{"compound": "uncovered (110) face of tantalum", "system": "surface Ta atom (bonded to H and 10 Ta, and to C and Ga of the adsorbate; 0.1 Å above the adsorbate-free surface's top heavy atom) beside reacted GaMe3 (split into CH3Ga (on Ta) and 2 × CH3 (on Ta)), adsorbed at an areal density of 0.81/nm²", "method": "r2SCAN ΔSCF on r2SCAN+rVV10 geometries", "remark": "its lab check passed, but had no case like this; other products may be lower", "core-level Ta 4f7/2 binding energy (from the Fermi level, calibrated to one measured line) [eV]": 21.97, "core-level Ta 4f7/2 binding-energy shift (relative to the substrate's own line) [eV]": 0.41, "initial-state part of the Ta 4f7/2 shift (relative to the substrate's own line) [eV]": 0.45, "final-state (screening) part of the Ta 4f7/2 shift (relative to the substrate's own line) [eV]": -0.04}